Simulation summary

formula & symmetry & case & method & calculated energy gap [eV] \\
\hline
Sc2AlN3 & C2/m & on the lattice of Sc2GaN3 & evGW@r²SCAN & 1.74 \\